Relaxed structures from a DFT study of Na on Zn's site at the Se core of the 30° Shockley partial in ZnSe (F-43m)

They can include metastable forms and reference structures, such as a clean host or a free molecule. Learned potentials proposed many of the starting structures, and made any amorphous part.

The defect in the dipole's cell (NaSe288Zn287, charge +2, net moment 1 μB), relaxed in r2SCAN:
576
Lattice="21.4935 -19.6491 0.9503 20.2659 19.6491 -1.1305 0 0 16.0278" pbc="T T T"
Zn 27.235 10.233 -0.515
Se 27.235 12.669 -0.472
Se 15.694 6.126 -0.38
Zn 24.951 6.96 -0.408
Se 17.996 9.391 -0.377
Se 24.935 9.402 -0.423
Zn 13.337 10.203 -0.439
Zn 20.305 10.206 -0.372
Se 13.365 12.68 -0.438
Zn 15.695 13.47 -0.36
Zn 22.633 13.49 -0.374
Zn 22.717 3.677 -0.267
Se 22.658 6.123 -0.348
Zn 18 6.931 -0.346
Se 20.323 12.664 -0.345
Se 22.684 15.946 -0.293
Zn 18.087 16.761 -0.257
Se 25.233 -0.427 -0.077
Zn 20.568 0.403 -0.105
Zn 27.481 0.46 -0.098
Se 11.421 -0.43 0.012
Zn 25.422 -2.884 0.112
Se 30.206 -3.614 0.226
Se 13.91 -6.968 0.328
Zn 30.189 -6.116 0.317
Zn 11.534 -2.85 0.277
Zn 9.289 -6.196 0.533
Se 9.278 -3.766 0.595
Zn 32.562 -2.911 0.575
Se 37.247 -3.712 0.668
Zn 4.731 -2.863 0.78
Se 39.716 -0.426 0.823
Se 32.778 -0.416 0.864
Zn 9.231 0.329 0.912
Zn 37.429 0.415 0.866
Se 4.891 -0.41 0.961
Zn 2.587 0.432 1.005
Se 37.59 2.863 1.062
Zn 5.102 3.69 1.199
Zn 33.086 3.786 1.207
Se 9.476 2.7 1.266
Se 33.069 6.202 1.273
Zn 30.743 0.663 1.408
Zn 7.53 6.915 1.381
Se 30.757 3.028 1.457
Se 12.167 6.214 1.495
Zn 28.409 7.012 1.463
Se 28.406 9.439 1.476
Zn 26.082 13.475 1.548
Se 26.127 6.15 1.592
Zn 14.466 6.936 1.597
Se 14.519 9.412 1.569
Se 21.466 9.389 1.63
Zn 16.831 10.206 1.624
Zn 23.77 10.212 1.588
Se 16.855 12.669 1.644
Se 23.775 12.661 1.62
Se 16.945 2.857 1.722
Se 23.892 2.851 1.744
Na 12.023 3.476 1.746
Zn 19.243 3.666 1.745
Zn 26.156 3.715 1.664
Se 19.183 6.119 1.663
Zn 21.484 6.938 1.655
Zn 19.173 13.48 1.664
Se 19.228 15.939 1.74
Zn 21.546 16.774 1.722
Se 14.819 -0.433 1.906
Se 21.754 -0.423 1.913
Se 28.701 -0.407 1.929
Zn 17.108 0.418 1.892
Zn 24.042 0.407 1.905
Se 24.248 -16.769 2.112
Zn 19.644 -15.946 2.136
Se 19.611 -3.684 2.072
Se 26.635 -3.672 2.137
Zn 14.967 -2.871 2.114
Zn 21.917 -2.872 2.068
Se 19.707 -13.496 2.207
Se 26.669 -13.502 2.221
Zn 22.028 -12.672 2.185
Se 22.045 -10.216 2.203
Zn 17.416 -9.398 2.242
Zn 24.368 -9.407 2.217
Se 17.379 -6.953 2.214
Se 24.355 -6.944 2.18
Zn 19.688 -6.135 2.165
Zn 26.676 -6.146 2.226
Zn 28.959 -2.892 2.186
Zn 15.124 -12.649 2.293
Se 15.103 -10.214 2.326
Se 29.025 -10.248 2.305
Se 31.356 -6.928 2.341
Zn 12.742 -6.149 2.333
Se 12.683 -3.715 2.276
Zn 31.345 -9.417 2.391
Zn 10.458 -9.416 2.481
Se 10.443 -6.986 2.525
Zn 33.696 -6.17 2.512
Se 33.745 -3.688 2.582
Zn 8.151 -2.959 2.629
Zn 36.099 -2.899 2.675
Se 5.833 -3.73 2.767
Zn 40.875 0.42 2.837
Se 8.303 -0.576 2.904
Se 36.254 -0.432 2.858
Zn 34.004 0.459 2.889
Se 1.41 -0.416 2.981
Zn 6.056 0.413 3.01
Zn 36.482 3.714 3.079
Se 6.208 2.848 3.234
Se 34.158 2.885 3.189
Zn 8.598 3.54 3.342
Zn 31.91 7.007 3.293
Se 8.687 6.048 3.386
Zn 29.553 3.815 3.475
Se 29.589 6.224 3.453
Zn 11.015 6.945 3.469
Se 10.998 9.427 3.472
Zn 27.234 10.227 3.493
Se 27.229 12.661 3.538
Se 15.687 6.104 3.61
Zn 24.952 6.96 3.6
Se 17.993 9.384 3.63
Se 24.933 9.401 3.585
Zn 13.333 10.197 3.558
Zn 20.303 10.201 3.637
Se 13.363 12.675 3.572
Zn 15.693 13.469 3.648
Zn 22.631 13.484 3.635
Se 27.33 2.885 3.672
Zn 22.722 3.679 3.739
Se 22.66 6.125 3.66
Zn 17.992 6.922 3.657
Se 20.321 12.659 3.662
Se 22.677 15.939 3.713
Se 13.583 2.73 3.829
Se 20.435 2.85 3.761
Zn 15.804 3.641 3.76
Zn 18.087 16.762 3.752
Se 11.349 -0.533 3.936
Se 18.29 -0.422 3.905
Se 25.23 -0.427 3.927
Zn 13.677 0.347 3.934
Zn 20.584 0.406 3.906
Zn 27.478 0.46 3.906
Se 20.774 -16.778 4.133
Zn 23.099 -15.941 4.117
Se 16.141 -3.697 4.122
Se 23.108 -3.684 4.085
Zn 18.437 -2.868 4.067
Zn 25.42 -2.884 4.118
Se 23.177 -13.489 4.187
Zn 18.568 -12.669 4.219
Zn 25.508 -12.676 4.214
Se 18.568 -10.22 4.241
Se 25.533 -10.213 4.226
Zn 20.884 -9.403 4.206
Se 20.857 -6.948 4.172
Se 27.865 -6.933 4.244
Zn 16.213 -6.141 4.217
Zn 23.173 -6.143 4.174
Se 30.206 -3.613 4.234
Se 16.249 -13.493 4.285
Zn 13.941 -9.404 4.337
Zn 27.864 -9.411 4.288
Se 13.909 -6.967 4.326
Zn 30.188 -6.114 4.325
Zn 11.531 -2.905 4.316
Se 11.627 -10.215 4.467
Zn 9.28 -6.207 4.554
Se 9.263 -3.784 4.633
Zn 32.561 -2.911 4.583
Se 37.247 -3.713 4.676
Zn 4.721 -2.877 4.796
Se 39.721 -0.426 4.836
Se 32.776 -0.416 4.871
Zn 37.433 0.414 4.876
Se 4.835 -0.423 4.956
Zn 2.552 0.436 4.995
Se 37.591 2.862 5.07
Zn 5.07 3.704 5.222
Zn 33.084 3.786 5.213
Se 33.068 6.202 5.28
Zn 7.519 6.93 5.346
Zn 30.741 0.663 5.413
Se 9.918 2.811 5.409
Se 30.755 3.028 5.462
Se 12.185 6.104 5.516
Zn 28.409 7.01 5.471
Se 28.406 9.436 5.484
Zn 12.268 3.63 5.623
Se 26.128 6.15 5.599
Zn 14.505 6.909 5.597
Se 14.503 9.382 5.571
Se 21.469 9.393 5.639
Zn 16.821 10.19 5.627
Zn 23.773 10.218 5.596
Se 23.781 12.667 5.628
Zn 26.089 13.488 5.555
Zn 26.158 3.715 5.671
Se 19.186 6.121 5.67
Zn 21.488 6.942 5.662
Se 16.849 12.656 5.65
Zn 19.168 13.475 5.67
Se 19.229 15.935 5.747
Zn 21.548 16.775 5.731
Se 17.004 2.843 5.775
Se 23.894 2.851 5.752
Zn 19.29 3.671 5.772
Se 21.761 -0.424 5.924
Se 28.699 -0.407 5.934
Zn 10.281 0.388 5.85
Zn 17.129 0.401 5.897
Zn 24.047 0.408 5.914
Se 14.844 -0.48 5.951
Se 24.23 -16.767 6.126
Zn 19.645 -15.946 6.146
Se 19.612 -3.685 6.081
Se 26.634 -3.673 6.143
Zn 14.993 -2.909 6.143
Zn 21.918 -2.874 6.074
Se 19.707 -13.497 6.215
Se 26.66 -13.491 6.222
Zn 22.029 -12.672 6.195
Se 22.044 -10.217 6.21
Zn 17.414 -9.398 6.248
Zn 24.366 -9.407 6.224
Se 17.378 -6.953 6.22
Se 24.353 -6.944 6.187
Zn 19.687 -6.136 6.171
Zn 26.675 -6.148 6.235
Zn 28.958 -2.892 6.193
Zn 15.122 -12.647 6.299
Se 15.1 -10.212 6.332
Se 29.018 -10.24 6.302
Zn 12.749 -6.179 6.344
Se 12.705 -3.745 6.291
Zn 31.336 -9.41 6.405
Se 31.353 -6.927 6.353
Zn 10.46 -9.431 6.489
Se 10.449 -7.002 6.532
Zn 33.695 -6.172 6.52
Se 33.743 -3.691 6.59
Zn 8.154 -2.879 6.653
Zn 36.097 -2.902 6.682
Se 5.85 -3.715 6.773
Se 8.209 -0.444 6.857
Se 36.25 -0.434 6.863
Zn 40.887 0.417 6.853
Zn 34 0.458 6.895
Se 1.427 -0.415 7.002
Zn 5.978 0.477 6.951
Zn 36.478 3.714 7.083
Se 6.283 2.899 7.2
Se 34.155 2.885 7.195
Zn 8.677 3.679 7.329
Zn 31.912 7.006 7.303
Se 8.669 6.135 7.38
Zn 29.556 3.815 7.483
Se 29.591 6.224 7.461
Zn 11.013 6.913 7.5
Se 11.01 9.395 7.465
Zn 27.237 10.235 7.5
Se 27.238 12.672 7.543
Se 15.691 6.12 7.627
Zn 24.954 6.963 7.607
Se 17.99 9.386 7.636
Se 24.937 9.405 7.592
Zn 13.337 10.187 7.568
Zn 20.302 10.205 7.643
Se 13.362 12.663 7.578
Zn 22.633 13.49 7.64
Se 13.461 2.845 7.681
Se 27.333 2.885 7.679
Zn 15.77 3.669 7.726
Se 22.662 6.126 7.668
Zn 18.005 6.928 7.666
Se 20.322 12.662 7.669
Zn 15.692 13.461 7.654
Se 22.689 15.946 7.72
Se 20.452 2.846 7.786
Zn 22.736 3.681 7.755
Zn 18.083 16.756 7.757
Se 18.293 -0.428 7.924
Se 25.233 -0.426 7.935
Zn 13.722 0.428 7.93
Zn 20.589 0.4 7.917
Zn 27.48 0.461 7.914
Se 11.476 -0.465 7.956
Se 20.775 -16.779 8.144
Zn 23.098 -15.942 8.138
Se 23.109 -3.683 8.092
Zn 18.446 -2.873 8.082
Zn 25.42 -2.883 8.124
Se 23.179 -13.489 8.197
Zn 18.565 -12.668 8.224
Zn 25.512 -12.678 8.227
Se 18.566 -10.221 8.246
Se 25.53 -10.215 8.236
Zn 20.882 -9.402 8.211
Se 20.857 -6.948 8.178
Zn 16.218 -6.154 8.233
Zn 23.171 -6.141 8.179
Se 16.152 -3.71 8.152
Se 30.204 -3.614 8.242
Se 16.247 -13.493 8.291
Zn 13.942 -9.408 8.349
Zn 27.863 -9.424 8.299
Se 13.912 -6.97 8.344
Se 27.864 -6.941 8.252
Zn 30.184 -6.115 8.335
Zn 11.549 -2.883 8.287
Se 11.629 -10.217 8.478
Zn 9.29 -6.196 8.548
Se 9.287 -3.765 8.607
Zn 32.56 -2.913 8.591
Se 37.244 -3.72 8.682
Zn 4.735 -2.861 8.792
Se 39.711 -0.431 8.837
Se 32.778 -0.417 8.88
Zn 9.42 0.381 8.947
Zn 37.426 0.413 8.88
Se 4.899 -0.406 8.975
Zn 2.593 0.433 9.019
Se 37.583 2.861 9.076
Zn 5.127 3.694 9.21
Zn 33.085 3.785 9.221
Se 9.807 2.801 9.349
Se 33.069 6.201 9.288
Zn 30.744 0.663 9.423
Zn 7.522 6.92 9.397
Se 30.757 3.028 9.471
Se 12.16 6.071 9.533
Zn 28.411 7.013 9.477
Se 28.408 9.44 9.49
Zn 12.176 3.586 9.601
Se 26.13 6.151 9.606
Zn 14.485 6.892 9.619
Se 14.494 9.366 9.583
Se 21.466 9.39 9.644
Zn 16.815 10.18 9.638
Zn 23.77 10.216 9.601
Se 23.778 12.665 9.633
Zn 26.086 13.485 9.561
Se 16.953 2.846 9.748
Zn 26.165 3.716 9.68
Se 19.182 6.118 9.678
Zn 21.486 6.939 9.669
Se 16.845 12.647 9.658
Zn 19.164 13.469 9.677
Zn 21.542 16.769 9.732
Se 23.904 2.85 9.763
Zn 19.255 3.668 9.767
Se 19.224 15.93 9.752
Se 14.842 -0.44 9.947
Se 21.765 -0.427 9.935
Se 28.7 -0.404 9.942
Zn 17.133 0.405 9.917
Zn 24.051 0.406 9.923
Se 24.27 -16.767 10.125
Zn 19.634 -15.944 10.149
Se 19.62 -3.69 10.093
Se 26.633 -3.67 10.149
Zn 14.974 -2.886 10.142
Zn 21.924 -2.876 10.085
Se 19.702 -13.495 10.22
Se 26.667 -13.498 10.235
Zn 22.023 -12.667 10.198
Se 22.04 -10.213 10.216
Zn 24.361 -9.401 10.229
Se 17.384 -6.96 10.233
Se 24.351 -6.94 10.192
Zn 19.691 -6.141 10.182
Zn 26.672 -6.144 10.237
Zn 28.956 -2.888 10.199
Zn 15.124 -12.649 10.308
Se 15.103 -10.215 10.342
Se 29.02 -10.248 10.317
Zn 17.418 -9.404 10.258
Se 12.687 -3.714 10.3
Zn 31.342 -9.43 10.404
Se 31.355 -6.941 10.353
Zn 12.745 -6.151 10.35
Zn 10.46 -9.416 10.495
Se 10.446 -6.986 10.539
Zn 33.694 -6.178 10.526
Se 33.743 -3.696 10.596
Zn 8.165 -2.925 10.627
Zn 36.097 -2.904 10.689
Se 5.849 -3.717 10.776
Zn 40.872 0.419 10.848
Se 8.345 -0.526 10.868
Se 36.252 -0.436 10.872
Zn 34.003 0.458 10.904
Se 1.405 -0.42 10.988
Zn 6.07 0.422 11.014
Zn 36.48 3.713 11.093
Se 6.287 2.857 11.218
Se 34.157 2.884 11.204
Zn 31.911 7.008 11.308
Zn 8.684 3.554 11.391
Se 8.677 6.056 11.404
Zn 29.557 3.816 11.491
Se 29.591 6.225 11.468
Zn 10.999 6.904 11.525
Se 11.004 9.389 11.469
Zn 27.233 10.228 11.506
Se 13.401 2.824 11.625
Se 15.677 6.102 11.637
Zn 24.952 6.96 11.613
Se 17.985 9.377 11.644
Se 24.933 9.401 11.598
Zn 13.332 10.185 11.579
Zn 20.297 10.198 11.649
Se 13.361 12.662 11.584
Se 27.227 12.662 11.55
Zn 22.628 13.482 11.646
Se 27.335 2.886 11.689
Zn 15.727 3.643 11.721
Se 22.66 6.124 11.674
Zn 17.993 6.916 11.675
Se 20.317 12.656 11.675
Zn 15.691 13.461 11.661
Se 22.676 15.938 11.723
Se 20.442 2.845 11.774
Zn 22.728 3.679 11.754
Zn 18.086 16.758 11.765
Se 18.297 -0.428 11.93
Se 25.234 -0.427 11.945
Zn 13.597 0.394 11.88
Zn 20.59 0.401 11.925
Zn 27.481 0.461 11.923
Se 11.311 -0.534 11.985
Se 20.77 -16.779 12.14
Zn 23.092 -15.939 12.115
Se 16.148 -3.704 12.143
Se 23.111 -3.685 12.103
Zn 18.444 -2.874 12.086
Zn 25.423 -2.884 12.134
Se 23.172 -13.486 12.196
Zn 18.567 -12.67 12.234
Zn 25.5 -12.666 12.223
Se 25.527 -10.206 12.236
Zn 20.884 -9.403 12.223
Se 20.86 -6.95 12.19
Zn 16.215 -6.147 12.236
Zn 23.174 -6.143 12.191
Se 30.205 -3.61 12.244
Se 16.249 -13.494 12.3
Se 18.569 -10.222 12.258
Zn 27.856 -9.404 12.298
Se 13.909 -6.965 12.346
Se 27.862 -6.928 12.254
Zn 30.186 -6.11 12.331
Zn 11.524 -2.913 12.338
Zn 13.941 -9.402 12.353
Se 11.628 -10.214 12.482
Zn 9.275 -6.203 12.561
Se 9.252 -3.778 12.634
Zn 32.561 -2.911 12.595
Se 37.246 -3.72 12.689
Zn 4.72 -2.877 12.799
Se 39.721 -0.428 12.848
Se 4.836 -0.42 12.948
Se 32.776 -0.416 12.885
Zn 37.433 0.413 12.889
Zn 2.55 0.436 12.997
Se 37.591 2.861 13.083
Zn 5.061 3.71 13.175
Zn 33.085 3.787 13.229
Se 33.068 6.203 13.295
Zn 30.743 0.664 13.429
Zn 7.51 6.947 13.37
Se 9.895 2.814 13.454
Se 30.757 3.029 13.479
Se 12.178 6.116 13.544
Zn 28.409 7.011 13.485
Se 28.405 9.437 13.497
Zn 12.239 3.642 13.631
Se 26.128 6.15 13.613
Zn 14.5 6.913 13.637
Se 14.502 9.385 13.592
Zn 16.821 10.19 13.646
Zn 23.769 10.213 13.608
Se 23.774 12.662 13.641
Zn 26.081 13.48 13.569
Se 16.959 2.846 13.725
Zn 26.157 3.715 13.687
Se 19.18 6.116 13.684
Zn 21.483 6.937 13.675
Se 21.465 9.388 13.65
Se 16.85 12.656 13.665
Zn 19.168 13.475 13.684
Zn 21.549 16.776 13.742
Se 23.894 2.85 13.768
Zn 19.255 3.665 13.758
Se 19.23 15.936 13.76
Se 14.791 -0.453 13.901
Se 21.762 -0.425 13.944
Zn 10.286 0.4 13.925
Zn 17.089 0.406 13.895
Zn 24.048 0.407 13.931
Se 28.701 -0.407 13.95
Se 24.225 -16.767 14.114
Se 19.615 -3.686 14.1
Zn 14.974 -2.883 14.134
Zn 21.921 -2.875 14.092
Zn 19.645 -15.947 14.157
Se 19.708 -13.498 14.229
Se 26.655 -13.486 14.222
Zn 22.029 -12.673 14.209
Se 22.045 -10.217 14.226
Zn 24.368 -9.407 14.243
Se 17.38 -6.954 14.238
Se 24.355 -6.944 14.203
Zn 19.689 -6.137 14.189
Se 26.636 -3.673 14.159
Zn 28.96 -2.892 14.207
Zn 15.123 -12.647 14.314
Se 15.101 -10.212 14.347
Se 29.015 -10.227 14.307
Zn 17.416 -9.399 14.265
Zn 26.677 -6.148 14.251
Se 12.694 -3.734 14.314
Zn 31.336 -9.403 14.396
Se 31.354 -6.921 14.353
Zn 12.745 -6.169 14.361
Zn 10.458 -9.425 14.501
Se 10.445 -6.996 14.542
Zn 33.696 -6.171 14.531
Se 33.744 -3.69 14.601
Zn 8.136 -2.906 14.664
Zn 36.098 -2.901 14.695
Se 5.832 -3.724 14.784
Se 8.169 -0.474 14.814
Se 36.251 -0.434 14.877
Zn 40.889 0.417 14.864
Zn 34.002 0.459 14.909
Se 1.43 -0.414 15.009
Zn 5.95 0.479 14.959
Zn 36.482 3.714 15.098
Se 6.191 2.902 15.174
Se 34.158 2.885 15.21
Zn 8.558 3.699 15.317
Zn 31.911 7.009 15.316
Se 8.667 6.154 15.383
Zn 29.555 3.815 15.498
Se 29.59 6.224 15.475
Zn 11.018 6.97 15.539
Se 11 9.448 15.46
Se 13.492 2.842 15.57
Se 27.332 2.885 15.694
Zn 15.746 3.664 15.704
Se 20.428 2.848 15.781
Se 18.267 -0.418 15.922
Zn 13.689 0.47 15.899
Zn 23.103 -15.943 16.138
Se 16.138 -3.696 16.146
Se 23.11 -3.684 16.109
Zn 18.433 -2.864 16.089
Se 20.777 -16.78 16.153
Se 23.181 -13.491 16.208
Zn 18.567 -12.669 16.24
Zn 25.516 -12.683 16.24
Se 25.535 -10.218 16.249
Zn 20.884 -9.403 16.228
Se 20.859 -6.949 16.195
Zn 16.212 -6.14 16.24
Zn 23.174 -6.142 16.197
Se 16.249 -13.493 16.305
Se 18.569 -10.221 16.262
Zn 27.868 -9.423 16.317
Se 27.867 -6.94 16.267
Zn 13.941 -9.406 16.362
Se 11.627 -10.214 16.491
